First-principles data

Calculations on a two-dimensional structure of MgCdCl₄ (C2/m) (1-layer) with DFT-LDA yield an electron affinity of 4.07 eV.
With vdW-DF-C09, we obtain for the w-AlN (11-20) surface (7.8 Å thick) an electron affinity of 3.07 eV. In experiments on AlN (P63mc), the electron affinity is 1.9 eV.
With PW91, we obtain for the hexagonal diamond Si (11-20) surface (H-terminated 9.6 Å slab) an electron affinity of 3.46 eV.
With HSE06@PBE, we obtain for the (100) surface of BiSi2TaO8 (I-4m2) (6.9 Å film) an electron affinity of 3.34 eV.
With DFT (PBEsol), we obtain for the MgZnSe₂ (11-20) surface (P3m1) (6.1 Å thick) an electron affinity of 3.48 eV.
Calculations on the SrH₂ (311) surface (Fm-3m) (10.6 Å thick) with DFT (PBE) yield an electron affinity of 2.07 eV.
Calculations on the CdO (110) surface (F-43m) (10.6 Å thick) with DFT-LDA yield an electron affinity of 5.68 eV.
Calculations on a two-dimensional structure of Sn₃S₂Se₄ (C2/m) (2 monolayers) with PBE+D3(BJ) yield an electron affinity of 5.23 eV.